Calculated properties

Ru2Al3 (I4/mmm), free-standing 1.09 nm thick (110) film, 5 atomic layers
functional: PBEsol on rescaled r2SCAN geometries
remark: not checked against measurements
excess energy over the bulk crystal (0 K): 0.352 eV/atom
excess energy per nominal surface area (0 K): 2.28 J/m²

cubic AuAl2 (Fm-3m, cubic), self-supporting film (orientation (111), thickness 0.69 nm), atomic layers: 6, termination: Al on Au (both surfaces), as-cut outer layer spacing: 0.87 Å
functional: PBEsol on rescaled r2SCAN geometries
remark: not checked against measurements
excess energy over the bulk crystal (0 K): 0.386 eV/atom
excess energy per nominal surface area (0 K): 1.19 J/m²

Ni (Fm-3m), free-standing 2.2 nm thick (111) film, 11 atomic layers
functional: r2SCAN on rescaled PBEsol geometries
remark: not checked against measurements
excess energy over the bulk crystal (0 K): 0.125 eV/atom
excess energy per nominal surface area (0 K): 2.11 J/m²

trigonal Pt2Al3 (P-3m1, trigonal), freestanding NW (wire axis ∥ [2-1-10], D = 0.98 nm), Al12Pt8 per period, 20 atoms in total
functional: PBEsol on rescaled r2SCAN geometries
remark: not checked against measurements; partly reconstructed from the ideal cut
excess energy over the bulk crystal (0 K): 0.795 eV/atom
excess energy per nominal surface area (0 K): 1.97 J/m²

W2N (I41/amd), free-standing 0.93 nm diameter [100] nanowire, 24 atoms per repeat, as W16N8
functional: RPBE on rescaled r2SCAN geometries
remark: not checked against measurements
excess energy over the bulk crystal (0 K): 0.720 eV/atom
excess energy per nominal surface area (0 K): 2.17 J/m²

orthorhombic PtSi (Pnma, orthorhombic), freestanding NW (wire axis ∥ [100], D = 0.98 nm), Pt14Si14 per period, 28 atoms in total
functional: PBEsol on rescaled r2SCAN geometries
remark: not checked against measurements; partly reconstructed from the ideal cut
excess energy over the bulk crystal (0 K): 0.611 eV/atom
excess energy per nominal surface area (0 K): 1.60 J/m²

cubic Mo3Si (Pm-3n, cubic), freestanding NW (wire axis ∥ [110], D = 0.87 nm), Mo21Si7 per period, 28 atoms in total
functional: RPBE on rescaled r2SCAN geometries
remark: not checked against measurements
excess energy over the bulk crystal (0 K): 1.135 eV/atom
excess energy per nominal surface area (0 K): 2.66 J/m²

orthorhombic TiSi (Pnma, orthorhombic), self-supporting film (orientation (100), thickness 1.95 nm), atomic layers: 24, termination: Ti on Si (both surfaces), as-cut outer layer spacing: 0.86 Å
functional: RPBE on rescaled r2SCAN geometries
remark: not checked against measurements
excess energy over the bulk crystal (0 K): 0.205 eV/atom
excess energy per nominal surface area (0 K): 2.13 J/m²

TaC (Fm-3m), free-standing 0.39 nm thick (111) film, 3 atomic layers, both faces Ta-terminated
functional: RPBE on rescaled r2SCAN geometries
remark: not checked against measurements
excess energy over the bulk crystal (0 K, surplus atoms referred to Ta metal): 0.719 eV/atom
excess energy per nominal surface area (0 K, surplus atoms referred to Ta metal): 1.97 J/m²

cubic Al2Sc (Fd-3m, cubic), self-supporting film (orientation (100), thickness 1.83 nm), 19-layer slab, Al-terminated on both sides
functional: PBEsol on rescaled r2SCAN geometries
remark: not checked against measurements
excess energy over the bulk crystal (0 K, surplus atoms referred to Al metal): 0.180 eV/atom
excess energy per nominal surface area (0 K, surplus atoms referred to Al metal): 1.47 J/m²

tetragonal Os2Al3 (I4/mmm, tetragonal), self-supporting film (orientation (101), thickness 0.36 nm), 6-layer slab, Al-terminated on both sides, outermost Al–Al interlayer spacing 0.59 Å before relaxation
functional: r²SCAN
remark: not checked against measurements
excess energy over the bulk crystal (0 K, surplus atoms referred to Al metal): 0.805 eV/atom
excess energy per nominal surface area (0 K, surplus atoms referred to Al metal): 1.72 J/m²

hexagonal VSi2 (P6_222, hexagonal), freestanding NW (wire axis ∥ [0001], D = 0.95 nm), V12Si24 per period, 36 atoms in total
functional: RPBE on rescaled r2SCAN geometries
remark: not checked against measurements
excess energy over the bulk crystal (0 K): 0.643 eV/atom
excess energy per nominal surface area (0 K): 1.92 J/m²